Compound	Space group	Case	Theory	Remark	Electron affinity (EA) [eV]	experimental value
PaSb₂(1 0 0) surface	No. 129	8.6 Å slab	DFT-r2SCAN	-	4.30	-
β-Si₃N₄(0001) surface	No. 176	5.8 Å slab	HSE06@PBE	-	3.41	Si3N4 (amorphous): electron affinity = 2 eV
ordered Ga₀.₅Al₀.₅N	-	film with its surfaces parallel to the (112̄0) planes, roughly 8 angstroms thick	DFT-PBEsol	-	3.69	-
Janus SnSSe	-	isolated sheet, 4 monolayers	PBE+D3	doubtful	6.00	-
ScHgGaO₄(112̄0) surface	No. 160	5.0 Å slab	DFT-PBEsol	-	4.28	-
PbCdSSe(112̄0) surface	No. 160	6.3 Å slab	r²SCAN+rVV10	-	3.60	-
Ge₂BiSbTe₅(0 1 0) surface	No. 8	6.1 Å slab	DFT-PBEsol	-	3.81	-
InAl₂Sb₃(112̄0) surface	No. 156	6.7 Å slab	DFT-r2SCAN	-	4.68	-
ordered W₀.₅Mo₀.₅O₃	No. 31	isolated sheet, 2 monolayers	HSE06@PBE	-	7.15	-
rutile SnO₂(1 0 0) surface	-	9.5 Å slab	DFT-PBEsol	-	6.49	SnO2 (P42/mnm): electron affinity = 4.8 eV
CsRbClI(112̄0) surface	No. 160	5.1 Å slab	DFT-HSE06	-	1.37	-
InAlN2	Pmc21	(010) surface, 5.8 Å film	DFT-PBE	-	3.95	-
4H-SnS₂	No. 186	isolated sheet, 3 monolayers	TPSS	-	5.29	SnS2 (P-3m1): electron affinity = 4.16 eV (single crystal, 300 K, slight surface contamination, possible band bending, XPS and IPES)
Mg₂ZnO₃(0 1 0) surface	No. 12	13.6 Å slab	HSE06@PBE	-	3.31	-
ordered Cd₀.₅Zn₀.₅Te(112̄0) surface	No. 156	4.4 Å slab	DFT-PBEsol	-	3.12	-
AlAs(0 0 1) surface	No. 205	3.5 Å slab	HSE06@PBE	-	3.43	AlAs (F-43m): electron affinity = 3.5 eV (300 K)